Calculated properties

With SOGGA11, we obtain for ZrTa3SiGe3Te4 (Cm) (remark: doubtful: it includes the strain energy of another functional's geometry) an energy of mixing from ZrTa3Si4Te4 and ZrTa3Ge4Te4 in the I4mm structure of 1.813 meV/atom. Calculations on ZrTa3Si2Ge2Te4 (Fmm2) with PBEsol (remark: doubtful: it includes the strain energy of another functional's geometry) yield an energy of mixing from ZrTa3Si4Te4 and ZrTa3Ge4Te4 in the I4mm structure of 6.766 meV/atom.